H-covered Si0.5Ge0.5(100) surface (2×1, 1 H on each dimer atom), etch step (*Ge)SiH3 + *Ge-H → *Ge + *Ge + SiH4(g) (SiH4 leaving, with a neighbour's H; once the site has reacted with 2 H2), at the Si that starts bonded to H at 1.48, H at 1.48, H at 1.49 and Ge at 2.39 Å, whose 2.39 Å bond breaks, 1.22 nm² cell
functional: HSE06-D3(BJ)//r2SCAN+rVV10
remark: r2SCAN+rVV10 missed its lab check on desorption; may include the relief of strain in an etched pit; one random arrangement of the alloy
reaction energy to separated products: 1.30 eV
energy required to desorb the volatile reaction product: 0.37 eV

ligand-exchange pathway from Mo(CH3)2Cl2 + Al(CH3)3 to Mo(CH3)3Cl + Al(CH3)2Cl in the gas phase
functional: CCSD(T)//ωB97X-D3(BJ)
remark: not checked against measurements
ΔH of reaction at 298 K: -27.1 kJ/mol

monoclinic ZrO2 (P21/c), Os on Zr's site, charge -1, spin 1/2, about C1 symmetry, nucleus: Zr with 7 O at 2.06 to 2.26 Å, 3.19 Å from the atom with the most spin
functional: r2SCAN on HSE06 geometries
remark: hardly checked against measurements for such a metal; the isotropic part is numerically unsure by about 3 MHz; the isotropic part lacks core polarization; in a test radical the isotropic part was over 25% off the all-electron value
⁹¹Zr isotropic hyperfine coupling constant: -11.8 MHz

Si(111) surface with each topmost Si atom capped by a single CH3, etch step (*Si)3Si(CH3) + HCl(g) → (*Si)3SiCl + CH4(g) (HCl replacing CH3), 1.15 nm² cell
functional: r2SCAN+rVV10
change in the slab's outward dipole per simulation cell on going from the unreacted surface to the saddle point: -0.55 e Å
Hirshfeld atomic charge q(Si) of the reacting atom at the TS: 0.17 e
Hirshfeld atomic charge q(C) of the reacting atom at the TS: -0.13 e
Hirshfeld atomic charge q(Cl) of the reacting atom at the TS: -0.32 e
Hirshfeld atomic charge q(H) of the reacting atom at the TS: 0.01 e
post-reaction outward dipole of the simulation cell minus that of the pre-reaction surface (any gas-phase product excluded): -0.18 e Å

aqueous conversion of [Ce(CH3O3S)(H2O)8]²⁺ (tricapped trigonal prismatic, doublet, ligand bound by 1 sulfuryl O) to [Ce(CH3O3S)(H2O)7]²⁺ (square antiprismatic, doublet, ligand bound by 1 sulfuryl O), balanced by liquid water; ligand, in any protonation state: methanesulfonate
functional: LC-ωPBE-D3(BJ)/SMD//B3LYP-D4 with no outer waters
remark: not checked against measurements
standard free energy change ΔG° at 25 °C: -9.1 kJ/mol

C (Fd-3m), substitutional F impurity, charge -1, 2 unpaired electrons
functional: r2SCAN + T-matrix
remark: not checked against measurements; leaves out scattering by the defect's spin or reorientation
first (lowest) phonon-scattering resonance frequency, from phase shifts, whether sharp or broad: 7.0 THz

amorphous 1:3:6 indium-gallium-zinc oxide, O atom (bonded to 2 In, 1 Ga and 1 Zn; 2.99 Å from the defect) at an O vacancy (charge 0; the missing O was bonded to 3 In and 1 Zn; nearest metals In at 2.0 Å, Zn at 2.4 Å, In at 2.5 Å, In at 2.5 Å and In at 3.0 Å)
functional: HSE06 on r2SCAN geometries
remark: such values missed their lab check; a learned potential made the glass; it may ionize in a larger cell
¹⁷O quadrupole coupling C_Q (eQV_zz/h): 2.01 MHz

bare (0001)-oriented ruthenium surface, Ru atom (bonded to 5 C, and to 4 Ru of the surface) of intact adsorbed (benzene)(1,3-cyclohexadiene)ruthenium, coverage 0.99 per nm²
functional: RPBE ΔSCF on r2SCAN+rVV10 geometries
remark: not checked against measurements; partly dissociated, with a bond stretched by over 18%; less sure for a transition metal in a compound
core-level Ru 3d5/2 binding-energy shift (relative to Ru bonded to 10 C in gaseous Ru(C6H6)(chd), after adding the adsorbate-free surface's work function): -0.64 eV

unpassivated RuO2(110) surface, etch step CHF3(g) → CHF2 (on 1 O and 1 Ru) + F (on 1 Ru) (CHF3 breaking its C-F bond), 1.18 nm² cell
functional: transition-state theory on rev-vdW-DF2//r2SCAN+rVV10
remark: not checked against measurements; its electronic state is in doubt; r2SCAN+rVV10's magnetism here may be an artefact
log10 of the rate in s⁻¹ at which a free site reacts over the barrier with the gas at 1 Torr, 25 °C: -14.2
log10 of the rate in s⁻¹ at which a free site reacts over the barrier with the gas at 1 Torr, 250 °C: -7.6
log10 of the rate in s⁻¹ at which a free site reacts over the barrier with the gas at 1 Torr, 600 °C: -3.8
base-10 logarithm of the forward rate constant in s⁻¹ at 25 °C, with the adsorbed state as the initial state: -11.7
base-10 logarithm of the forward rate constant in s⁻¹ at 250 °C, with the adsorbed state as the initial state: -1.3
base-10 logarithm of the forward rate constant in s⁻¹ at 600 °C, with the adsorbed state as the initial state: 4.3

the product complex of the gas-phase protolysis TaH3(CH3O)2 + H2 → TaH4(CH3O) + CH3OH, singlet
functional: ωB97M-V//ωB97X-D3(BJ)
remark: not checked against measurements
enthalpy minus the summed enthalpies of the isolated reactants, all at 298 K: 110.0 kJ/mol

interstitial O near the interface of amorphous SiO2 on amorphous InGaZnO4, 1.8 Å into the amorphous InGaZnO4 from interface 1, bonded to 1 In + 1 Si + 1 Zn at charge +2, bonded to 1 In + 1 Si + 1 Zn at charge -2
functional: HISS
remark: one site in one model; the defect moves or rebonds away from this site; not converged with the cell's size; the same calculation in HSE06 missed its lab check
Fermi level above the amorphous InGaZnO4 VBM at which charge states +1 and 0 have equal formation energy: 2.22 eV

Pb-doped InGaZnO4 (R3m, 6.25% of Zn sites, 7.7×10²⁰ cm⁻³), crystal with Ga and Zn in separate layers, periodic array of neutral dopants, at the undoped r2SCAN lattice, site symmetry m, no spin-orbit coupling
functional: TASK on r2SCAN geometries
remark: not checked against measurements
CB velocity ratio (doped/undoped, corrected for zone folding, at the EF expected for 1 e⁻ per dopant): 0.92
conduction-band unfolding weight at the nominal Fermi energy for one electron per impurity: 91 %
fraction of conduction-band weight on lead at the level one electron per dopant would fill to: 1.3 %
projected weight of the undoped conduction band on the atom to be replaced, at the level one electron per dopant would reach: 0.5 %